Crystal  System  Functional  Remark  Joint adsorption energy of both molecules prior to reaction, with negative values for bound states [eV]  Reaction energy ΔE = E(separated products) − E(separated reactants) [eV]  Energy of the separated products relative to the separated reactants, at the most favourable site found [eV]  Reaction energy to the adsorbed products, referenced to the separated reactants, excluding desorption [eV]
amorphous SiO₂ (4.1 OH/nm²)  etch step (*O)2SiF(OH) + HF(g) + NH3(g) → (*O)SiF2(OH) + *OH + NH3(g) (HF breaking the Si-O back bond, with NH3 as the proton's relay), Si site, starting bonds (Å): F 1.59, O 1.59, O 1.61, O 1.63, cell 1.45 nm²  RPBE//r2SCAN+rVV10  not checked against measurements; one patch of a glass that a learned potential made; one site of one small amorphous model; the reference surface relaxed to a lower form; the surface is metastable, as it has a lower form  -0.74  0.03  -0.55  -0.33